Simulation summary

Calculations on Ba$_2$Nb$_5$O$_9$ (P4/mmm) (+0.75% biaxial strain in the (100) plane) with SevenNet-l3i5 (machine-learned potential) yield a strain energy per atom of 1.687 meV atom⁻¹ and an average in-plane stress (σ$_{xx}$ + σ$_{yy}$)/2 (tensile > 0) of 2.551 GPa.